Computed values

1. α-cristobalite SiO2(101) with 4.9 single silanols per nm², reaction O-SiHCl2* + N2O → O-SiCl2(OH)* + N2 (oxidant's insertion; following O-H* + SiHCl3 → O-SiHCl2* + HCl; the grafted Si is bonded to one O of the surface), 1.63 nm² cell: HSE06-D3(BJ)//r2SCAN+rVV10 with a CCSD(T) cluster correction (remark: not checked against measurements) energy barrier relative to the adsorbed reactants 2.10 eV, barrier height measured from the separated reactants 1.85 eV, reverse energy barrier from the product state before desorption 6.40 eV, overall energy barrier including desorption (largest rise from any state to a subsequent one) 2.10 eV
2. β-Si3N4(0001) with a NH2 coverage of 6.0 nm⁻² and a NH coverage of 6.0 nm⁻², etch step (*N)2(*NH)Si(NH2) + HCl(g) → (*N)2(*NH)SiCl + NH3(g) (HCl replacing NH2), 1.50 nm² surface cell: r2SCAN+rVV10 (remark: this method missed its lab check on barriers; a higher saddle may lie on the way; the saddle covers only a later part of the step) activation barrier relative to the adsorbed state 1.85 eV, ETS − E_separated reactants 0.77 eV, overall barrier including desorption (largest rise from any state to a later one) 1.85 eV